{"formula": "LuScS2Br2", "sg": "Pmm2", "case": "sheet, 1 layer", "xc": "optB88-vdW", "remark": "doubtful", "effective mass of electrons [m_0]": 0.96}
{"formula": "Bi2NiF8", "sg": "C2/m, #12", "xc": "BEEF-vdW", "remark": "not the ground state; doubtful", "effective mass of electrons [m_0]": 6.89}
{"formula": "Zn2CaTeO6", "sg": "R3, #146", "xc": "PBEsol", "effective mass of electrons [m_0]": 0.31}
{"formula": "LuLiTe2", "sg": "P-3m1, #164", "xc": "TASK", "effective mass of electrons [m_0]": 0.48}
{"formula": "Ca2LaInSe4", "sg": "P2/m", "xc": "HSE06", "effective mass of electrons [m_0]": 0.47}
{"formula": "Al2CaB2O7", "sg": "R-3c, #167", "xc": "r2SCAN", "effective mass of electrons [m_0]": 0.54}
{"formula": "InSbS", "sg": "C2/m", "xc": "r2SCAN+D3(BJ)", "effective mass of electrons [m_0]": 0.20}
{"formula": "ZrHfS2Se2", "sg": "Pm, #6", "case": "free-standing 2D crystal, 1 monolayer", "xc": "GLLB-SC", "remark": "doubtful", "effective mass of electrons [m_0]": 0.48}
{"formula": "Mg2Hg2TeSe3", "sg": "Pm", "xc": "r2SCAN", "effective mass of electrons [m_0]": 0.11}
{"formula": "In3VO4", "sg": "Imm2", "xc": "MS1", "effective mass of electrons [m_0]": 0.72}
{"formula": "InS", "sg": "R-3m", "case": "sheet, 3 layers", "xc": "r2SCAN+D3(BJ)", "effective mass of electrons [m_0]": 0.22}
{"formula": "NiSn2F6", "sg": "P-3, #147", "xc": "rVV10", "effective mass of electrons [m_0]": 2.62}
{"formula": "In2ZnSe2S2", "sg": "Cmm2, #35", "xc": "HLE17", "effective mass of electrons [m_0]": 0.22}
{"formula": "ScInS3", "sg": "P21/m", "xc": "rVV10", "effective mass of electrons [m_0]": 0.83}
{"formula": "Ge5Si", "sg": "C2/m, #12", "xc": "GLLB-SC", "effective mass of electrons [m_0]": 0.05}
{"formula": "Ba2CaGeTe4", "sg": "P2/m", "xc": "HSE06", "effective mass of electrons [m_0]": 0.40}